Computed values

Ca2N2S in C2/c, monoclinic; DFT (r2SCAN); mean density of states in a window of roughly ±0.4 eV centred on E_F 0.504 states/eV per atom
YFe2Ge2 in I4/mmm, tetragonal; rMS-RPBEl (remark: doubtful: it relaxed to a cell whose proportions differ from the given one's by over 8%); mean density of states in a window of roughly ±0.4 eV centred on E_F 0.476 states/eV per atom; spin polarization around the Fermi energy -5.12 %; maximum site-projected spin moment 2.574 μB
V4Fe5CoAl2 in I4/mmm, tetragonal; DFT (PBEsol); mean density of states in a window of roughly ±0.4 eV centred on E_F 0.881 states/eV per atom; spin polarization around the Fermi energy 25.93 %; G_VRH 115.1 GPa; Hill Young's modulus E_H 295.9 GPa; frequency of the highest optical mode at Γ in the computed cell 388.1 cm^-1; maximum site-projected spin moment 1.272 μB
Ni4Mg3In5 in P-43m, cubic, on the lattice of Pt4Mg3In5; r²SCAN+rVV10; mean density of states in a window of roughly ±0.4 eV centred on E_F 0.557 states/eV per atom